rev-vdW-DF2 run on Al-terminated NiAl(100) with one Ni atom 1.4 Å below the surface replaced by Cu (remark: this method missed its lab check on pure metals) finished: E_seg (vs. equivalent site 4.3 Å deep, negative when this site is preferred) = -0.01 eV
RPBE on r2SCAN geometries run on Ti [P63/mmc, No. 194], substitutional Zn on the Ti site at the maximum of the generalized stacking fault energy (GSFE) curve for 1/3[-12-10] slip on the (10-10) plane (remark: not checked against measurements) finished: E_seg at the site nearest the fault plane, negative for binding = 0.215 eV, segregation energy at the lowest-energy site near the fault (negative = bound) = -0.146 eV